Within DD-RSH-CAM, Bi on Ti's site in rhombohedral BaTiO3 (R3m) (remark: this method missed its lab check) is found to have a highest stable charge state of 1 e and a lowest stable charge state of -1 e.
A Re dopant on a Ga site (ReGa) in alpha-gallium(III) oxide was studied in r2SCAN with HSE06 band edges (remark: a further charge may be stable), where its highest stable charge state equals 4 e and its lowest stable charge state equals 0.00 e.
Within HSE06, Pd at an interstitial site (Pd_i) in cubic cerium dioxide (remark: a lower state may be missing; a further charge may be stable; this method missed its lab check) is found to have a highest stable charge state of 4 e and a lowest stable charge state of -1 e.
Bi on Al's site in GaAlSb2 (P-4m2) (an ordered alloy) was studied in DD-RSH-CAM (remark: a charge may not be stable), where its highest stable charge state equals 2 e.
Within r2SCAN+rVV10 with HSE06 band edges, Pt at an interstitial site (Pt_i) in monoclinic arsenic selenide (C2/m) (remark: a lower state may be missing; a charge may not be stable; a further charge may be stable; this method missed its lab check) is found to have a highest stable charge state of 4 e.
A Rh dopant on an Al site (RhAl) in cubic ordered Ga0.25Al0.75P (P-43m) (an ordered alloy) was studied in HSE06 (remark: a charge may not be stable), where its highest stable charge state equals 2 e and its lowest stable charge state equals -2 e.
A Ce dopant on a Zr site (CeZr) in orthorhombic zirconium dioxide (Pca2_1) was studied in DD-RSH-CAM (remark: a further charge may be stable; not checked against measurements), where its highest stable charge state equals 0.00 e.
A Ba dopant on a W site (BaW) in monoclinic tungsten(VI) oxide (P2_1/c) was studied in r2SCAN with HSE06 band edges (remark: a further charge may be stable), where its highest stable charge state equals 0.00 e and its lowest stable charge state equals -4 e.
Within DD-RSH-CAM, Au at an interstitial site (Au_i) in 3R-molybdenum disulphide (R3m) (remark: a lower state may be missing; a further charge may be stable; this method missed its lab check) is found to have a highest stable charge state of 1 e and a lowest stable charge state of 0.00 e.
Within DD-RSH-CAM, a Ta dopant on a Sb site (TaSb) in monoclinic BiSbTe3 (P2/m) (an ordered alloy) (remark: a further charge may be stable; a charge may not be stable; this method missed its lab check) is found to have a highest stable charge state of 2 e.
C on P's site in Ga3AlP4 (P-43m) (an ordered alloy) was studied in DD-RSH-CAM (remark: this method missed its lab check), where its highest stable charge state equals 0.00 e and its lowest stable charge state equals -1 e.
A Nb dopant on a Ge site (NbGe) in cristobalite-like germanium diselenide (I-42d) was studied in HSE06 (remark: this method missed its lab check), where its highest stable charge state equals 1 e and its lowest stable charge state equals -2 e.
Within HSE06, a P dopant on an O site (PO) in α-niobium dioxide (on the 16f site with 3 Nb neighbours at a mean 2.04 Å) (remark: a lower state may be missing; not checked against measurements) is found to have a highest stable charge state of 1 e and a lowest stable charge state of -1 e.
A W dopant on an Al site (WAl) in tetragonal ordered In0.5Al0.5P (P-4m2) was studied in r2SCAN with HSE06 band edges (remark: a charge may not be stable), where its highest stable charge state equals 2 e.
Within HSE06, a Pt dopant on an Al site (PtAl) in cubic ordered Ga0.875Al0.125As (F-43m) (an ordered alloy) is found to have a highest stable charge state of 1 e.
A Na dopant on a Ge site (NaGe) in zinc-blende Ge0.5Si0.5 was studied in r2SCAN with HSE06 band edges, where its highest stable charge state equals 1 e.
Within HSE06, an Ir dopant on a Sc site (IrSc) in cubic scandia (Ia-3) (on the 8a site with 6 O neighbours at a mean 2.12 Å) (remark: a further charge may be stable) is found to have a highest stable charge state of 3 e and a lowest stable charge state of -4 e.
Within DD-RSH-CAM, a C dopant on a Pb site (CPb) in clausthalite (lead selenide) (remark: a further charge may be stable; this method missed its lab check) is found to have a highest stable charge state of 2 e.
Within dielectric-dependent range-separated hybrid r2SCAN, Zn substitutional at the Hf site of freestanding single-layer 1T-HfS2 is found to have a most positive stable charge state of 2 e and a most negative stable charge state of -2 e.
Within r2SCAN with HSE06 band edges, a Ti dopant on a Ga site (TiGa) in luzonite-type Ga0.75Al0.25As (an ordered alloy) (remark: this method missed its lab check) is found to have a highest stable charge state of 1 e and a lowest stable charge state of -1 e.
Within DD-RSH-CAM, Pt at an interstitial site (Pt_i) in wurtzite indium nitride (remark: a lower state may be missing; a further charge may be stable; this method missed its lab check) is found to have a highest stable charge state of 2 e and a lowest stable charge state of 0.00 e.
A Ge dopant on an Al site (GeAl) in rhombohedral LAO was studied in DD-RSH-CAM (remark: a lower state may be missing; a further charge may be stable; this method missed its lab check), where its highest stable charge state equals 1 e and its lowest stable charge state equals -1 e.
A Sc dopant on a Ti site (ScTi) in cubic STO was studied in r2SCAN with HSE06 band edges (remark: a further charge may be stable; this method missed its lab check), where its highest stable charge state equals 1 e and its lowest stable charge state equals -1 e.
Rh on Zn's site in ZnTe (F-43m) was studied in r2SCAN+rVV10 with HSE06 band edges, where its highest stable charge state equals 1 e.